First-principles data

| compound | space group | case | functional | remark | result |
|---|---|---|---|---|---|
| 4H-SiC | P63mc | O_{C}-O_{C} pair, 4H polytype, charge +1, spin 1/2, on the hexagonal site of C and the hexagonal site of C, about C1 symmetry, nucleus: Si with 1 O at 1.68 Å, 2 C at 1.87 to 1.88 Å and 1 Si at 2.36 Å, 3.06 Å from the atom with the most spin | hybrid DFT (HSE06) | this charge is never the stable one; the isotropic part lacks core polarization | ²⁹Si isotropic hyperfine coupling constant -54.3 MHz; anisotropic ²⁹Si hyperfine constant b (A∥ = a + 2b) -9.49 MHz |
| SiI2N(C(CH3)(NCH(CH3)2))(CH(CH3)2)(ads) on Si-term. CoSi2(111) | - | - | rev-vdW-DF2 | - | net charge of the adsorbed species by Bader analysis -0.33 e; work function shift on adsorption at 1 adsorbate per 1.49 nm² -0.95 eV; highest harmonic vibrational frequency of the adsorbate 3126 cm⁻¹ |
| additional F atom in a-Ti35Si22N43 | - | in one cell, at the highest saddle of the easiest endless path, with nearby atoms Si 1.76, Ti 2.27, Ti 2.50, Ti 2.73 Å away, without zero-point energy | RPBE on rescaled r2SCAN geometries | not checked against measurements; for H in metallic glasses such barriers are mostly above the measured ones; a learned potential made the glass | Ea,perm (per atom, vs. F2 gas) -1.11 eV; diffusivity activation energy (Ea) 2.51 eV |
| InN | - | Ni_{In} | DFT (r2SCAN) | - | unpaired electron count at charge +3 0.0; unpaired electron count at charge 0 3; Ni site-projected magnetic moment inside the PAW augmentation sphere, defect charge 0 1.76 μ_B |
| elementary step CHOH* + * → CH* + OH* on tetragonal MoSi2(112) with Si termination | - | - | RPBE//rev-vdW-DF2 | not checked against measurements; the surface itself rearranges | ΔE_rxn (species adsorbed separately) -1.88 eV |
| reaction cyclo[CH2CH2CHCHCH]* → CpH* + H* on Ni-terminated δ-Ni2Si(100) (axes b < a < c) | - | - | harmonic transition-state theory on optB88-vdW//rev-vdW-DF2 | the same calculation in rev-vdW-DF2 missed its lab check on barriers | log10 k_fwd (s⁻¹) at 200 °C 10.8; log10 k_fwd (s⁻¹) at 300 °C 11.1; log10 k_fwd (s⁻¹) at 400 °C 11.3; log10 kb (s⁻¹ per site, unit coverages) at 300 °C 8.3 |
| α-cristobalite SiO2(101) with a single-silanol density of 4.9 × 10^14 cm⁻² | - | etch step (*NH)3SiF + H2O(g) → (*NH)2SiF(OH) + *NH2 (H2O breaking the Si-N back bond; NH in place of three of the site's O neighbours), 1.63 nm² slab cell | r2SCAN+rVV10 | - | silicon-oxygen distance in the transition-state geometry, for the bond that forms 1.97 angstrom; nitrogen-hydrogen distance in the transition-state geometry, for the bond that forms 1.25 angstrom; r(O-H) at the TS, bond broken 1.26 angstrom; r(Si-N) at the TS, bond broken 1.85 angstrom; lower bound on the barrier's imaginary frequency along the reaction coordinate at the transition state 1061 cm⁻¹ |
| CH2CHCHCH adsorbed on the Ru (10-11) facet | - | - | optB88-vdW//rev-vdW-DF2 | the same calculation in rev-vdW-DF2 missed its lab check | formation energy relative to CH4(g) and H2(g) 2.51 eV |